Computed values

Within HSE06, selenium replacing oxygen in monoclinic ZrO₂ (P2₁/c, monoclinic) (charge -1, spin 1/2, on the O site with 3 Zr at a mean 2.09 Å, about C1 symmetry, nucleus: Zr with 7 O at 2.04 to 2.34 Å and 1 Se at 3.42 Å, 4.03 Å from the atom with the most spin) (remark: not checked against measurements; the sign means little, as η is near 1) is found to have a ⁹¹Zr quadrupole coupling constant C_Q of 28.5 MHz and an asymmetry parameter η of 0.92.